Calculated properties

MACE-MPA-0+D3(BJ) (machine-learned potential) run on trigonal Te (space group #152), biaxial ε∥ = +2%, (0001) plane (remark: doubtful: it relaxed to a cell whose proportions differ from the given one's by over 8%) finished: lowest zone-center optical phonon frequency (negative if imaginary) = 68.51 cm⁻¹
DFT-PBEsol run on calcite-type CCdO₃ finished: lowest zone-center optical phonon frequency (negative if imaginary) = 90.16 cm⁻¹